Calculated properties

Compound & Space group & Theory & Remark & Harmonic formation free energy at 200 °C [eV per atom] & Harmonic formation free energy at 300 °C [eV per atom] & Harmonic formation free energy at 400 °C [eV per atom] \\
\hline
Rh$_{3}$Si$_{4}$ & Pnma, orthorhombic & optB88-vdW//rev-vdW-DF2 & not checked against measurements & -0.607 & -0.607 & -0.607 \\